First-principles data

r2SCAN+rVV10 predicts that Cs5AgSb2 (R-3m) has an electron effective mass of 0.55 electron masses. r²SCAN predicts that C1 Li1 Pa1 S1 (R-3m) has an electron effective mass of 1.70 electron masses.